First-principles data

[r2SCAN] Cu4MnTe4 in C2/m, No. 12: shear modulus = 18 GPa, Young's modulus = 49 GPa
[HSE06] Sb2AsSe2 in C2/m, No. 12: calculated least direct gap = 0.52 eV
[DD-RSH-CAM with spin-orbit coupling] Rb2AgTaS4 in Fddd: calculated band gap = 4.63 eV
[optB86b-vdW] melonite (NiTe2): formation energy = -0.23 eV per atom [measured: formation enthalpy = -21 kcal/mol (298 K)]
[the study of a defect (r2SCAN+rVV10, against HSE06's band edges)] wurtzite InSb, Al interstitial defect: defect's formation energy in mid-gap, under the growth that favours it = 1.58 eV, interstitial's formation energy in mid-gap, from its element = 1.44 eV
[DD-RSH-CAM] Ba4In6O13 in Iba2, No. 45: calculated band gap by DD-RSH-CAM = 2.62 eV
[the study of a defect (r2SCAN, against HSE06's band edges)] PbS2 in I4/mcm, No. 140, Co interstitial defect: defect's formation energy in mid-gap, under the growth that favours it = 2.49 eV, interstitial's formation energy in mid-gap, from its element = 1.10 eV
[r2SCAN+rVV10] AuAlSe2 in P4_2/m, No. 84: formation energy = -0.58 eV per atom
[r2SCAN+rVV10] MnRhAl2 in I4/mmm, No. 139: largest atomic moment = 3.33 μB, magnetisation = 0.00 T, size of the spin polarisation at Fermi level = 0.00 %, lead of parallel spins over the best other order = -128 meV per magnetic atom
[r2SCAN+rVV10] perovskite SmScO3: density = 6.42 g/cm³, energy above competing phases = -40 meV/atom
[PBEsol] Y5Hf3N8 in R-3m, No. 166: net magnetic moment = 0.00 μB per atom
[r2SCAN] Ti3NbN4 in Pm-3m, No. 221, dilute limit of Ag doping: heat of solution of Ag = 3.18 eV, heat of solution of Ag at saturation = 3.18 eV, change of volume by one atom of Ag = 5.6 Å³